Cd2Mg2ZnSe5 (space group No. 160) | DFT (r2SCAN) | formation energy per atom -1.05 eV/atom
ordered HgS0.25Se0.75 (space group No. 160) | DFT (LDA) | formation energy per atom -0.20 eV/atom
YAu4In (space group No. 65) | hybrid DFT (HSE06) | formation energy per atom -0.56 eV/atom
Ta2AlCo5 (space group No. 21) | DFT-PBEsol | formation energy per atom -0.25 eV/atom
Au2B (space group No. 194) | DFT (r2SCAN) | formation energy per atom 0.52 eV/atom
Au2InSn (space group No. 160) | PET-OMAD-S (machine-learned potential) | formation energy per atom -0.09 eV/atom
Y2ScInN4 (space group No. 65) | DFT-PBEsol | formation energy per atom -1.37 eV/atom
BaSrAu2P2 (space group No. 164) | r2SCAN+D4+SOC | formation energy per atom -1.04 eV/atom
BaPdO3 (space group No. 186) | DFT (r2SCAN) | formation energy per atom -1.70 eV/atom
Hf2GaN (space group No. 166) | r2SCAN+D3(BJ)-ATM | formation energy per atom -1.19 eV/atom
WTiC2 (space group P-6) | MS-PBEl | formation energy per atom 0.08 eV/atom
ZnHOF (space group No. 160), relaxed from R3m | DFT-PBEsol | formation energy per atom -1.67 eV/atom
NiZnSi (space group No. 47) | DFT-PBEsol | formation energy per atom -0.23 eV/atom
CsKSb2O4 (space group No. 5) | DFT (LDA) (remark: doubtful: it relaxed to a cell whose proportions differ from the given one's by over 8%) | formation energy per atom -1.57 eV/atom
AgAuTe2 (space group No. 12) | DFT (LDA) | formation energy per atom -0.03 eV/atom
TiNb2WP4 (space group No. 25) | PET-OMat-S (machine-learned potential) | formation energy per atom -0.87 eV/atom
ordered Sc0.5Al0.5N (space group No. 129) | PET-OMAD-S (machine-learned potential) | formation energy per atom -1.65 eV/atom
Au4Zn (space group No. 139) | DFT (r2SCAN) | formation energy per atom -0.10 eV/atom
Se4O9 (space group No. 148) | r2SCAN+D3(BJ) | formation energy per atom -0.55 eV/atom
Ba2CoAl (space group No. 160) | vdW-DF-cx | formation energy per atom 0.03 eV/atom
LaYCu2In6 (space group No. 38) | DFT (LDA) (remark: doubtful: it includes the strain energy of another functional's geometry) | formation energy per atom -0.36 eV/atom
LaAuPb (space group P63mc) | DFT-PBEsol | formation energy per atom -0.73 eV/atom
HgZn4Se3Te2 (space group R3m) | DFT-PBEsol | formation energy per atom -0.45 eV/atom
YHfPt4Ge2 (space group No. 187) | BEEF-vdW | formation energy per atom -0.86 eV/atom